Within rev-vdW-DF2, CHC adsorbed on Ru(0001) precovered with 9.8 O per nm² (1.02 nm² cell) is found to have a minimum adsorbate–surface C–Ru distance of 1.97 Å, a C–C bond distance in the adsorbate of 1.35 Å and a carbon–hydrogen bond length in the adsorbate of 1.09 Å.